{"compound": "bare Ir(111)", "system": "surface Ir atom (bonded to 9 Ir, and to N of the adsorbate; 0.1 Å above the adsorbate-free surface's top heavy atom; one of 2 alike) beside the adsorbed product of the step N2H4 → NH2* + NH2* (N2H4 dissociates at its N-N bond), coverage 0.98 per nm²", "method": "PBEsol ΔSCF on r2SCAN+rVV10 geometries", "remark": "the product may have lower forms", "core-level Ir 4f7/2 binding energy (from the Fermi level, calibrated to one measured line) [eV]": 60.77, "core-level Ir 4f7/2 binding-energy shift (relative to the substrate's own line) [eV]": -0.04}